First-principles data

Crystal; System; Theory; Remark; Result
reaction Rh(PF3)* → Rh* + PF3* on Si-terminated MnP-type RhSi(011) (axes b < a < c) precovered with 15.2 Si per nm²; 1.58 nm² of surface per periodic cell; rev-vdW-DF2; "this method missed its lab check on clean surfaces' barriers; the surface itself rearranges; only an estimate, as no saddle converged"; "activation energy from the adsorbed reactant 1.62 eV; E_TS − E(separately adsorbed products) 0.18 eV"
the reaction Al(CH3)3Cl* → Al(CH3)3* + Cl* on Rh(100); -; optB88-vdW//rev-vdW-DF2; "the same calculation in rev-vdW-DF2 missed its lab check; further bonds break past the saddle"; activation energy from the adsorbed reactant 0.34 eV
surface reaction CH3OH* → CH3* + OH* on Mo(110) precovered with 2.3 (Cp)/nm²; 1.75 nm² of surface per periodic cell; rev-vdW-DF2; this method missed its lab check on clean surfaces' barriers; "activation energy from the adsorbed reactant 0.99 eV; E_TS − E(separately adsorbed products) 2.87 eV"
the reaction Cu(dmap)2* → Cu(CH3N(CH3)CH2CH(CH2)O)(dmap)* + H* on Al-terminated θ-CuAl2(001) precovered with 3.8 CH3 per nm²; 1.83 nm² cell, dmap: 1-dimethylamino-2-propoxide; RPBE//rev-vdW-DF2; "the surface itself rearranges; the layer rearranges into a higher form than its reference, and a lower one may exist; a pose with a barely broken bond is lower; an adsorbed state may be short-lived; the search may have missed a lower arrangement of the layer"; activation energy from the adsorbed reactant 1.61 eV
the reaction Ir(cod)(Cp)* → Ir(Cp)* + cod* on Ir(111) precovered with 5.6 CO per nm²; 1.61 nm² cell, cod: 1,5-cyclooctadiene; r2SCAN+rVV10//rev-vdW-DF2; "the same calculation in rev-vdW-DF2 missed its lab check on clean surfaces' barriers; the barrier may be too high, as the path starts above the reactants' lowest state; DFT didn't follow the whole path"; "activation energy from the adsorbed reactant 1.92 eV; E_TS relative to the gas-phase reactant 0.44 eV"
the reaction Hf(cyclo[CCHCHCHCH])Cp(NH)Cl* → Hf(cyclo[CCHCHCHCH])Cp(NH)* + Cl* on Hf/N-terminated HfN(100); -; r2SCAN+rVV10//rev-vdW-DF2; the same calculation in rev-vdW-DF2 missed its lab check; activation energy from the adsorbed reactant 0.94 eV
reaction Ru(CH2CHCH2)2(cod)* → Ru(cyclo[CCH2CH2CHCHCH2CH2CH])(CH2CHCH2)2* + H* on Ru(0001) precovered with 7.5 O per nm²; 1.59 nm² cell, cod: 1,5-cyclooctadiene; r2SCAN+rVV10//rev-vdW-DF2; "the same calculation in rev-vdW-DF2 missed its lab check on clean surfaces' barriers; the barrier may be too high, as the path starts above the reactants' lowest state"; "activation energy from the adsorbed reactant 1.46 eV; change in transition-state energy from the clean surface, with both energies relative to the gas 0.78 eV"
TiF4* dissociation to TiF3* + F* on the (110) face of Al-terminated Al3Ti carrying 5.7 C2H5 per nm²; 1.4 nm² of surface per periodic cell; rev-vdW-DF2; "this method missed its lab check on clean surfaces' barriers; the surface itself rearranges; the layer rearranges into a higher form than its reference, and a lower one may exist; an adsorbed state may be short-lived; the barrier may be too high, as the path starts above the reactants' lowest state; the saddle has no imaginary mode on a rigid slab"; activation energy from the adsorbed reactant 0.69 eV
bond scission in SiClOCH3* yielding SiOCH3* + Cl* on Si-terminated HfSi(210) (axes chosen so that b < c < a); -; rev-vdW-DF2; this method missed its lab check; activation energy from the adsorbed reactant 0.06 eV
Mo(CO)6* → Mo(CO)5* + CO* step on Si-terminated tetragonal-phase MoSi2(112) at an Mo pre-coverage of 19.4 nm⁻²; 1.65 nm² of surface per periodic cell; r2SCAN+rVV10//rev-vdW-DF2; "the same calculation in rev-vdW-DF2 missed its lab check on clean surfaces' barriers; an adsorbed state may be short-lived; only an estimate, as no saddle converged; the top lies below the separated reactants or products"; activation energy from the adsorbed reactant -0.17 eV
the reaction CH3NHCH2* → CH3NHCH* + H* on Co/Si-terminated CoSi2(110); -; RPBE//rev-vdW-DF2; the barrier may be too low, as DFT didn't follow the whole path; activation energy from the adsorbed reactant 1.23 eV
the reaction HCN* → CH* + N* on Al/Cu-terminated η2-CuAl(001) (axes b < c < a); -; rev-vdW-DF2; "this method missed its lab check; the barrier may be too low, as DFT didn't follow the whole path"; "activation energy from the adsorbed reactant 1.72 eV; E_TS relative to the gas-phase reactant 0.33 eV"
cleavage of chlorine from surface-bound Al(C2H5)2Cl, with Al(C2H5)2 and Cl both staying adsorbed, on NiAl(100) terminated by aluminum; -; optB88-vdW//rev-vdW-DF2; the same calculation in rev-vdW-DF2 missed its lab check; "activation energy from the adsorbed reactant 0.14 eV; E_TS relative to the gas-phase reactant -2.00 eV"
splitting of surface-bound Si3H8 into surface-bound SiH3SiH2SiH2 and H on the Ni/Si-terminated (111) face of NiSi already carrying 6.9 adsorbed chlorine atoms per square nanometer; 1.16 nm² of surface per periodic cell; RPBE//rev-vdW-DF2; "an adsorbed state may be short-lived; the reactant is unbound in this method, so this means little"; activation energy from the adsorbed reactant 0.40 eV
the reaction AlHCl2* → AlCl2* + H* on Al-terminated Ni2Al3(10-11); -; RPBE//rev-vdW-DF2; -; "activation energy from the adsorbed reactant 0.34 eV; E_TS relative to the gas-phase reactant -1.35 eV"
reaction Co(CH2CHCH2)(CO)3* → Co(CO)3* + CH2CHCH2* on the Co/Si termination of CoSi(100) precovered by CH2CHCH2 at 2.6 per nm²; 1.56 nm² of surface per periodic cell; optB88-vdW//rev-vdW-DF2; the same calculation in rev-vdW-DF2 missed its lab check on clean surfaces' barriers; "activation energy from the adsorbed reactant 1.12 eV; change in transition-state energy from the clean surface, with both energies relative to the gas 0.42 eV"